Computed values

Within r2SCAN meta-GGA, intermetallic TaNbAl2 in P4/mmm (remark: elastically unstable) is found to have a mass per unit volume of 8.19 g/cm3.
intermetallic ScZr2Ru2 in Cmcm was studied in r2SCAN meta-GGA, where its σ_abs/V for a small spherical nanoparticle in water at λ = 400–700 nm equals 12 μm²/μm³ and its σ_abs/V for a small spherical nanoparticle in water at λ = 700–1350 nm equals 4.2 μm²/μm³.